Simulation summary

With r2SCAN+rVV10 on rev-vdW-DF2 geometries, we obtain for an ordered monolayer of the phosphonic acid C2H7O3P (R-PO(OH)2 → RPO3H* + H*, R = ethyl, H* on a surface anion) on clean rutile TiO$_2$ (110) surface (5.23 × 10¹⁴ molecules/cm², 2 per cell) (remark: not checked against measurements; sensitive to the slab's thickness; not every molecule is bonded to the surface; a proton has passed between the heads, so the equation gives their average form) a reaction energy per molecule (from the uncoated surface and the gas, negative if favourable) of -2.18 eV.
Calculations on the gas-phase reaction MoOCl4 + Si(OH)3(Si(OH)3) → MoO(Si(OH)3)Cl3 + SiCl(OH)3 (second reactant: a molecular model of an oxygen vacancy, which is an Si-Si bond; surface modeled: silica) with ωB97X-D3(BJ) (remark: a species has a lower, rearranged form) yield a Mo-Si distance (new bond in the first product) of 2.60 Å, a Mo-Si Mayer bond order (new bond in the first product) of 0.75 and a Hirshfeld charge on the Mo in the first product of 0.68 e.
With ωB97M-V//ωB97X-D3(BJ), we obtain for gaseous Cu(nacnac)(CNMe) (name: (N,N'-dimethyl-2,4-pentanediiminato)(methyl isocyanide)copper) (remark: the ion is at best metastable) a C 2p share of the extra electron's orbital in the relaxed anion of 64 %, a N 2p share of the extra electron's orbital in the relaxed anion of 11 %, a Cu 3d share of the extra electron's orbital in the relaxed anion of 6 %, a share of the extra electron's orbital in the relaxed anion that lies outside the free atoms' occupied shells of 10 % and a root-mean-square radius of the extra electron's orbital in the relaxed anion of 2.2 Å.
With RPBE//rev-vdW-DF2, we obtain for the reaction Sc(MeCp)3* → Sc(MeCp)2* + (MeCp)* on Al/Sc-terminated Al3Sc(111) precovered with 3.4 C2H5 per nm² (surface cell area 2.03 nm²) (remark: the surface itself rearranges; the layer rearranges into a higher form than its reference, and a lower one may exist; the barrier may be too high, as the path starts above the reactants' lowest state; only an estimate, as no saddle converged; the reactant is unbound in this method, so this means little) an activation barrier from the adsorbed reactant of 1.99 eV.
With r2SCAN+rVV10, we obtain for the RhAl/Al$_{0.67}$Sc$_{0.33}$N/RhAl stack in short circuit ((0001)-oriented wurtzite film, Rh-terminated (001) electrodes) (8 cation planes thick, ordered alloy with zigzag chains of the rarer cation, CsCl-type RhAl strained to fit the film, abrupt single-domain model, polarized from bottom to top, with one N moved from the film's outermost layer into the electrode at the top interface, one per 83 Å², neutral cell, planes counted from the interface that the polarization points away from) (remark: not checked against measurements; the electrode is strained by up to 5.3%) a mean cation Bader charge in cation plane 7 of 2.22 e and a mean cation Bader charge in cation plane 8 of 2.08 e.
With LAK on r2SCAN geometries, we obtain for a Ga atom (bonded to 4 O; 3.81 Å from the defect) at an O vacancy holding one H (charge -1; as H on metal; the missing O was bonded to 1 Ga and 3 Zn; nearest metals Zn at 1.8 Å, Zn at 1.9 Å, Ga at 2.3 Å, Zn at 2.4 Å and Zn at 3.3 Å) in amorphous Ga-Zn oxide (Ga:Zn = 1:2) (remark: such values missed their lab check; a learned potential made the glass; metals trap two of the electrons, and in HSE06 such forms are almost never as stable as charge +1; includes a lasting rearrangement of the glass; the sign means little, as η is near 1) a quadrupole coupling C_Q of ⁷¹Ga of -11.0 MHz.
Calculations on nitrogen at an interstitial site (N$_{\mathrm{i}}$) in AlGaSb$_2$ (space group P$\bar{4}$m2) (ordered alloy) with G0W0@r2SCAN + r2SCAN+rVV10 relaxation energies (remark: a lower state may be missing; spin-orbit coupling matters here, and is left out; a charge may not be stable; not converged with the cell's size; not checked against measurements) yield a transition level above valence band (+1/0) of 0.12 eV.
With r2SCAN, we obtain for an In atom (bonded to 5 O; 3.58 Å from the defect) at an O vacancy with one H 3.3 Å away (charge -1; as H on metal; the missing O was bonded to 2 Ga and 1 Zn; the metals nearest to the vacant site are Ga at 1.6 Å, In at 2.0 Å, Ga at 2.2 Å, Zn at 3.3 Å and In at 3.7 Å) in amorphous multicomponent oxide with In, Ga and Zn cations in a mole ratio of 10:1:1 (remark: not checked against measurements; a learned potential made the glass; it may ionize in a larger cell; metals trap two of the electrons, and in HSE06 such forms are almost never as stable as charge +1; includes a lasting rearrangement of the glass; without the cell's charged background, about 0.2 eV higher per unit of positive charge; with the core hole its sign may differ) an initial-state In 1s binding-energy shift (relative to its element's mean in the defect-free film) of 0.23 eV and an initial-state In 1s binding-energy shift (relative to the same atom without the defect) of 0.13 eV.
Calculations on an H atom (neighbours Ga at 1.54 Å (which has 3 O); nearest O at 2.66 and 2.69 Å; H at 2.20 Å) at an O vacancy holding two H (charge 0; as two H on metals; the missing O was bonded to 2 Ga and 1 Zn; nearest metals Ga at 1.8 Å, Ga at 2.1 Å, Zn at 2.1 Å, Ga at 3.5 Å and Zn at 3.7 Å) in amorphous Ga-Zn mixed oxide with a molar Ga-to-Zn ratio of 1:1 with LAK on r2SCAN geometries (remark: such values missed their lab check, which had only other elements; a learned potential made the glass) yield a quadrupole coupling C_Q of ²H of 0.081 MHz and a field-gradient asymmetry η of 0.06.
With r2SCAN+rVV10, we obtain for the band of the symmetric In-C stretch of CH3 bonded to In (one mode per cell) at the reacting site after the step InMe3 → InMe2* + Me* on bare Ru(0001) (1.0 nm² cell) (remark: not checked against measurements; the product may have lower forms) an infrared intensity (per cell, field normal to the surface) of 4.2 km/mol.
With r2SCAN+rVV10, we obtain for the etch step (*Si)(*SiH)Si(OH)2 + H2O(g) → (*SiH)Si(OH)3 + *SiH (H2O breaking the Si-Si back bond; once the site has reacted with 1 H2O) on H-covered Si(110) with one adatom bound to each topmost Si (1.25 nm² surface cell) (remark: this method missed its lab check on barriers) an activation barrier (from the adsorbed state) of 1.09 eV, a transition-state energy (relative to the separated reactants) of 0.58 eV, a reverse barrier of 2.20 eV and an overall barrier (largest rise from any state to a later one) of 1.09 eV.
Calculations on interstitial vanadium diffusion in titanium monosilicide (space group Pnma) (cell edges ordered b < c < a) with r2SCAN yield a Bader charge of V (at the transition state) of 0.16 e, a magnetic moment of V (at the transition state) of 0 μB, a relaxation volume (at the transition state) of 19.3 Å³, a shortest V-Ti distance (at the transition state) of 1.87 Å and a shortest V-Si distance (at the transition state) of 2.32 Å.
Calculations on near-interface Sn_Ga in an a-HfO$_2$/a-InGaZnO$_4$ stack (distance to interface 1 = 2.9 Å, in a-InGaZnO$_4$, O coordination number 4) with HSE06 (remark: one site in one model; shallow levels aren't counted) yield a stable charge across the gap of amorphous InGaZnO4 of 1 e.
Calculations on the reaction Ir(cyclo[CCH2CH2CHCHCH2CH2CH])(Cp)* → Ir(Cp)* + cyclo[CCH2CH2CHCHCH2CH2CH]* on Ir(211) with harmonic transition-state theory on r2SCAN+rVV10//rev-vdW-DF2 (remark: the same calculation in rev-vdW-DF2 missed its lab check on barriers; the barrier may be far too high, as the path may not begin at the reactant's lowest pose) yield a log10 of the forward rate constant in s⁻¹ (200 °C) of 5.2, a log10 of the forward rate constant in s⁻¹ (300 °C) of 6.6, a log10 of the forward rate constant in s⁻¹ (400 °C) of 7.7 and a log10 of the backward rate constant in s⁻¹ (300 °C, per site at unit coverages) of -2.3.
Calculations on an O atom (bonded to 2 In and 2 Ga; 4.00 Å from the defect) at an O vacancy holding one H (charge -1; as H on metal; the missing O was bonded to 4 Ga; nearest metals Ga at 1.4 Å, Ga at 1.8 Å, Ga at 2.3 Å, Ga at 2.5 Å and Ga at 3.3 Å) in amorphous In-Ga oxide (In:Ga = 1:5) with LAK on r2SCAN geometries (remark: such values missed their lab check; a learned potential made the glass; it may ionize in a larger cell; metals trap two of the electrons, and in HSE06 such forms are almost never as stable as charge +1) yield a quadrupole coupling C_Q of ¹⁷O of -1.54 MHz.
Calculations on the reaction between adsorbed Al(CH3CH(CH2)CH3)3 and adsorbed RuCl4 yielding Al(CH3CH(CH2)CH3)3Cl and RuCl3 adsorbates on aluminum-terminated RuAl(100) with harmonic transition-state theory on RPBE//rev-vdW-DF2 (remark: a lower minimum lies just before the saddle; further bonds break past the saddle) yield a log10 of the forward rate constant in s⁻¹ (200 °C, per site at unit coverages) of 5.3, a log10 of the forward rate constant in s⁻¹ (300 °C, per site at unit coverages) of 6.5 and a log10 of the forward rate constant in s⁻¹ (400 °C, per site at unit coverages) of 7.4.
With r2SCAN, we obtain for 3C-SiC (space group F-43m) with 1.56% of the C atoms replaced by Mg (7.6×10²⁰ cm⁻³) (neutral impurities periodically arranged on sites of 3m symmetry, undoped crystal's r2SCAN cell dimensions, no spin-orbit interaction) (remark: not checked against measurements; another form is close in energy, and other methods may prefer it) a shift on doping of the lowest level into which the conduction band edge splits of -0.256 eV, a spectral weight of the lowest level into which the conduction band edge splits of 16 %, a shift on doping of the second-lowest level into which the conduction band edge splits of 0.027 eV and a spectral weight of the second-lowest level into which the conduction band edge splits of 82 %.
Calculations on the etch step (*O)2SiCl2 + HCl(g) → (*O)SiCl3 + *OH (HCl breaking the Si-O back bond) on α-quartz SiO2(0001) with 9.7 geminal silanols per nm² (1.44 nm² cell) with RPBE//r2SCAN+rVV10 (remark: r2SCAN+rVV10 missed its lab check on barriers) yield an activation barrier (from the adsorbed state) of 1.98 eV, a transition-state energy (relative to the separated reactants) of 2.03 eV, a reverse barrier of 0.82 eV and an overall barrier (largest rise from any state to a later one) of 2.03 eV.
Calculations on interstitial Ge in amorphous BN with sp²-hybridized bonding (charge state 0, averaged over cells) with r2SCAN (remark: not checked against measurements; the glass is a bond-switching model; the guest binds to a flaw of the glass in some cells; a lower path may be missing; the glass settles at the lowest site, which raises the barrier; may be too low, as a lower state was found) yield a barrier to migrate 10 Å from its lowest site of 3.79 eV.
Calculations on the reaction AsH2C(CH3)3(g) + CH3* → AsHC(CH3)3* + CH4(g) (exchange with a surface group; the molecule's H atom bonds to the surface group's C atom, and the rest of the molecule stays on the surface) at a surface Ga atom on GaAs (110) surface, otherwise clean (As-H at a neighbouring site, 1.35 nm² periodic surface cell) with transition-state theory on r2SCAN+rVV10 (remark: not checked against measurements) yield a log10 of the rate constant of crossing the barrier in s⁻¹ (from the adsorbed state, 400 °C) of 3.8, a log10 of the rate constant of crossing the barrier in s⁻¹ (from the adsorbed state, 550 °C) of 5.3 and a log10 of the rate constant of crossing the barrier in s⁻¹ (from the adsorbed state, 700 °C) of 6.4.
Calculations on a surface Hf atom (bonded to 5 O, and to O of the adsorbate; 1.4 Å below the adsorbate-free surface's top heavy atom) beside reacted CoCp(CO)2 (turned into C7H7CoNO2 (with NH2 from the slab, on Hf)) on aminated m-HfO$_2$(001) with 3.8 bridging NH$_2$/nm² and 3.8 bridging OH/nm² (0.95 nm⁻² coverage) with r2SCAN on r2SCAN+rVV10 geometries (remark: the surface is metastable, as it has a lower form; other products may be lower) yield a Bader charge of Hf (ground state) of 2.59 e.
Calculations on Rh on Al's site in alpha-Al2O3 (space group R-3c) (charge +2, spin 1, about C1 symmetry, nucleus: O with 1 Rh at 1.84 Å and 3 Al at 1.93 to 2.11 Å, 1.84 Å from the atom with the most spin) with DD-PBE0 on HSE06 geometries yield an isotropic ¹⁷O hyperfine coupling a of -15.1 MHz, an axial ¹⁷O hyperfine coupling b (A∥ = a + 2b) of -14.2 MHz, a quadrupole coupling eQVzz/h of ¹⁷O of -3.44 MHz and a net spin on the atom (in its Voronoi cell) of 0.304 electrons.
With optB86b-vdW, we obtain for a 4-layer stack of MoSi2N4 in AbBcBbA BcCaCcB AbBcBbA BcCaCcB stacking (sites lettered from the bottom, anions in capitals) (remark: not checked against measurements; this method probably binds layers somewhat too strongly) an interlayer binding energy (per interface) of 26.88 meV/Å².
With PBEsol, we obtain for the band of the rock of CH3 bonded to Si (mixed with the antisymmetric Si-C stretch of CH3 bonded to Si; the 4th highest in wavenumber of 4 such; 2 modes per cell) at the reacting site after the step SiMe3(NMe2) → SiMe3* + NMe2* on clean InP(110) (cell area 1.5 nm²) (remark: not checked against measurements; the product may have lower forms; rough, from few k-points) an infrared intensity (per cell, summed over both in-plane directions) of 6.2 km/mol.